First-principles data

ordered Hf0.25Zr0.5Ti0.25N in C2/m; DFT (PBEsol); ΔE_f: -1.94 eV atom⁻¹
Tm3Co3Hg8Ga in P4/mmm; DFT (PBE); ΔE_f: -0.06 eV atom⁻¹
Ca3Zr2HfO9 (calcium zirconium hafnium oxide) in P-3m1; DFT (PBE); ΔE_f: -3.19 eV atom⁻¹
NaCuInGaO4 in P3m1; DFT (PBEsol) (remark: doubtful: it includes the strain energy of another functional's geometry); ΔE_f: -1.38 eV atom⁻¹
Pb2BiTaO6 (lead bismuth tantalum oxide) in P4/mmm; DFT (r2SCAN); ΔE_f: -1.62 eV atom⁻¹
HfSn2S5Se in P3m1; r2SCAN+D3(BJ); ΔE_f: -1.00 eV atom⁻¹
B2PN in P-4m2; DFT (PBEsol); ΔE_f: -0.38 eV atom⁻¹
KLaBiTaO6 in P4mm; DFT-LDA (remark: doubtful: it includes the strain energy of another functional's geometry); ΔE_f: -2.73 eV atom⁻¹
Be2Zn2S3Se in P3m1; PET-OMat-S (machine-learned potential); ΔE_f: -0.83 eV atom⁻¹
Be3InPAs2 in P-6m2; DFT (PBE); ΔE_f: -0.03 eV atom⁻¹
ScLa2InO6 (scandium lanthanum indium oxide) in R3; DFT (PBEsol); ΔE_f: -3.10 eV atom⁻¹
Ni4SiHf3 in Pm; DFT (r2SCAN); ΔE_f: -0.48 eV atom⁻¹
Fe2Co2Ni intermetallic in I4mm; vdW-DF-cx (remark: doubtful: it includes the strain energy of another functional's geometry); ΔE_f: 0.06 eV atom⁻¹
HfWO5 in I4mm; DFT-LDA (remark: doubtful: it includes the strain energy of another functional's geometry); ΔE_f: -2.85 eV atom⁻¹
LiIn3 in Pm-3m; SCAN (remark: doubtful: it includes the strain energy of another functional's geometry); ΔE_f: -0.24 eV atom⁻¹
ScPt3B (scandium platinum boride) in Pm-3m; PET-MAD-S 1.6 (machine-learned potential); ΔE_f: -0.68 eV atom⁻¹